formula; symmetry; case; method; result
trigonal Zr2VC2N; P-3m1, #164; -; MS2; density of states within about 0.2 eV of the Fermi level 0.219 states/eV per atom
Cu3Au-type Ni3Sn; -; ε_[001] = -0.8%, uniaxial; HISS; "density of states within about 0.2 eV of the Fermi level 0.300 states/eV per atom; mean Fermi velocity 3.281 10⁵ m/s; energy relative to the unstrained cell 0.392 meV/atom; uniaxial stress, positive in tension -1.298 GPa"
Hf3Si2; P4/mbm; -0.5% biaxial strain in the (001) plane; MS-PBEl; "density of states within about 0.2 eV of the Fermi level 0.690 states/eV per atom; energy relative to the unstrained cell 0.737 meV/atom; mean in-plane stress, positive in tension -1.363 GPa"
Ta2Nb2Pt; Cm; +3.6% uniaxial strain along [010]; DFT (PBEsol); "density of states within about 0.2 eV of the Fermi level 0.802 states/eV per atom; energy relative to the unstrained cell 11.24 meV/atom; uniaxial stress, positive in tension 5.516 GPa"
monoclinic ZrTiTe4; C2/m, #12; under 3 GPa pressure; r²SCAN+D3(BJ); density of states within about 0.2 eV of the Fermi level 0.327 states/eV per atom
tetragonal ZrTiAs; I4/mmm, #139; under 15 GPa pressure; hybrid DFT (HSE06); density of states within about 0.2 eV of the Fermi level 0.340 states/eV per atom
monoclinic Cu2OSe; Cc, #9; -; DFT (r2SCAN); density of states within about 0.2 eV of the Fermi level 0.857 states/eV per atom
rhombohedral Mg4RhPd2Au; R-3m, #166; under uniaxial strain of +2% in the [0001] direction, other dimensions fixed; HISS+SOC; "density of states within about 0.2 eV of the Fermi level 0.348 states/eV per atom; energy relative to the unstrained cell 3.599 meV/atom; uniaxial stress, positive in tension 3.491 GPa"
tetragonal HfRu2B2; I4/mmm, #139; under 12 GPa pressure; HISS+SOC; density of states within about 0.2 eV of the Fermi level 0.300 states/eV per atom
tetragonal BaNa2Y; P4/mmm, #123; using the BaCa2Y cell parameters; r²SCAN+SOC; "density of states within about 0.2 eV of the Fermi level 1.607 states/eV per atom; mean Fermi velocity 2.455 10⁵ m/s"
orthorhombic CaLaCu; Cmcm, #63; -; DFT (PBEsol); "density of states within about 0.2 eV of the Fermi level 1.087 states/eV per atom; shear modulus (Hill average) 11.69 GPa; Young's modulus (Hill average) 30.75 GPa; Poisson's ratio (Hill average) 0.316; longitudinal speed of sound in a polycrystal 3.072 km/s; transverse speed of sound in a polycrystal 1.594 km/s"
rhombohedral LuHCl; R-3m, #166; -; rVV10; density of states within about 0.2 eV of the Fermi level 0.150 states/eV per atom
tetragonal Ru2NiGa; P4/mmm, #123; -; PBEsol+SOC; density of states within about 0.2 eV of the Fermi level 0.961 states/eV per atom
tetragonal TiPtAg; I4mm, #107; -; PBEsol+SOC; density of states within about 0.2 eV of the Fermi level 0.524 states/eV per atom
tetragonal La3RuZn2; P4/mmm, #123; -; HISS; density of states within about 0.2 eV of the Fermi level 0.822 states/eV per atom
tetragonal La4Al2O; I4/mmm, #139; -; DFT (LDA); density of states within about 0.2 eV of the Fermi level 0.887 states/eV per atom